Li3As (Immm, no. 71) was studied in AFQMC, where its atomization energy per atom equals 2.767 eV/atom.
TeS2 (C2, no. 5) was studied in AFQMC, where its atomization energy per atom equals 2.745 eV/atom.
Within AFQMC, LiAlO2 (R3m, no. 160) is found to have an atomization energy per atom of 5.407 eV/atom.
Within AFQMC, KHCl2 (C2/m, no. 12) is found to have an atomization energy per atom of 2.853 eV/atom.